## Al1 Mg1 Nd3 S7(10-10) [P6₃]
r2SCAN results
surface formation energy: 0.85 J/m²

## H1 O5 Se1 Sm1(1-10) [P-1]
r2SCAN+rVV10 results
surface formation energy: 0.49 J/m²

## Co4 Fe1 Mn3 Sb2(001) [I4/mmm]
r2SCAN results
surface formation energy: 0.48 J/m²

## Ag1 Al1 Mg1 Te4 Zn1 [I-4]
r2SCAN+rVV10 results
atomic volume: 30.4 Å^3/atom

## YPtAs [P-6m2], (11-22) surface, sites: 1
RPA, on RPBE's structures results
RPA adsorption energy of H: -0.51 eV

## Cs2TeF6 [Fm-3m]
r2SCAN+rVV10 results
shear modulus G: 6 GPa
Young modulus: 16 GPa

## As5 O24 Rb2 Sb1 Th4 [C2]
r2SCAN results
atomic volume: 15.1 Å^3/atom

## Mn2 O8 Sr3 [R-3m]
HSE06 results
calculated bandgap energy: 3.64 eV

## Cu2 Te3 Y4(01-13) [P-3m1]
r2SCAN results
workfunction: 3.05 eV

## Pb3 S4 Ta2(0001) [R-3m]
learned potential, on a structure that it relaxed and DFT didn't results
machine-learning force field (MLFF) adsorption energy ΔE_ads of O at a geometry relaxed only with the MLFF: 1.63 eV
adsorption energy of H₂O predicted by a machine-learned interatomic potential on its own optimized structure, with no DFT optimization: -0.13 eV
MLIP adsorption energy of O relative to that of H₂O (MLIP-relaxed structure, no DFT relaxation): 1.77 eV

## HgCdTa2O7 [Imma], (101) surface
r2SCAN results
surface formation energy: 1.08 J/m²

## Ac5 O12 Rh2 [C2/m], neutral point defect V_{O}
r2SCAN results
net moment change per monovacancy (ΔM_vac): -2.01 μ_B

## Co15 Lu1 S32 Zn8 [R3m]
r2SCAN results
density: 4.81 g/cm³
ΔE vs. competing phases: 69 meV/atom
E_coh: 3.90 eV atom⁻¹

## Ba3Ta2O7 [I4/mmm]
r2SCAN results
net spin moment: 0.00 μB per atom

## CaNiAs2 [Cmcm], (131) surface, no spin
r2SCAN results
surface formation energy: 0.68 J/m²

## magnesium pyroarsenate (Mg₂As₂O₇) [P2₁/c]
an optimally tuned hybrid with spin-orbit coupling results
calculated bandgap energy: 7.10 eV

## Fe5 Ge1 Si2 [Cmcm]
r2SCAN results
shear modulus G: 86 GPa
Young modulus: 220 GPa

## Hf1 O3 Zn1 [R-3]
HSE06+D3 results
calculated bandgap energy: 5.85 eV

## Rb2Cu2TeS [Pmmn]
r2SCAN results
net spin moment: 0.00 μB per atom

## Mn6 O25 Ti8 [Pm-3m]
r2SCAN+rVV10 results
atomic volume: 12.7 Å^3/atom

## Cs1 Ir2 Pt1 Te6 [P-31m]
r2SCAN+rVV10 results
atomic volume: 36.1 Å^3/atom

## La1 Nb1 O6 Ti1 [P2₁2₁2₁]
r2SCAN results
bulk modulus B_0: 168 GPa

## LaRu2Si2 [I4/mmm]
r2SCAN with the RPA's correction results
RPA-corrected average energy of a set of vacancies: 3.24 eV

## NbON [P4/mmm]
r2SCAN+rVV10 results
remark: the magnetic order is undecided
maximum on-site magnetic moment: 0.10 μ_B
J_s: 0.05 T
abs((N_↑ − N_↓)/(N_↑ + N_↓)) at E_F: 55 %

## Cd1 Sn4 Te5 [R-3m]
r2SCAN+rVV10 results
atomic volume: 30.8 Å^3/atom

## Ag2 Ba5 F5 Li3 Te5 [P2/c], point defect O_{F}
r2SCAN, against HSE06's band edges results
defect donor level below the conduction band edge: 3.11 eV
ionization energy of the deepest defect level, measured from the nearer band edge: 0.10 eV
E_A − E_V of the dopant: 0.10 eV

## N5 Tb4 Zr2(01-14) [P-3m1]
r2SCAN results
surface formation energy: 1.12 J/m²

## Ge1 Ni3 Te2 [P6₃/mmc]
PBEsol results
density: 7.88 g/cm³
ΔE vs. competing phases: 14 meV/atom
density of states at the Fermi energy: 0.64 per eV per atom
experimental value: density = 7.89 g/cm³ (hexagonal, X-ray density)

## Pt2 Ti1 Zn1(101) [P4/mmm]
r2SCAN results
surface formation energy: 1.47 J/m²

## SbSiSe [Pnna]
r2SCAN+rVV10 results
density: 4.42 g/cm³
E_coh: 3.64 eV atom⁻¹

## La3 O4(01-12) [P-3m1]
r2SCAN results
surface formation energy: 0.77 J/m²

## B2 La1 O6 Y1 [P1]
r2SCAN results
density: 4.85 g/cm³
E_coh: 7.05 eV atom⁻¹